Simulation summary

ZrSiNbN3 (#156) by PBEsol -> min. optical phonon freq. at Γ (imag. as negative) 155.3 cm⁻¹
Hg3ZnSe2Te2 (Pmm2) by Stillinger-Weber (force field) -> modulus of rigidity (Hill average) 17.88 GPa, modulus of elasticity (Hill average) 47.96 GPa, isotropic Poisson ratio (VRH) 0.341, longitudinal wave speed c_L in a polycrystal 3.116 km s⁻¹, polycrystalline transverse sound velocity 1.530 km s⁻¹, Debye temperature from elastic constants 165.8 K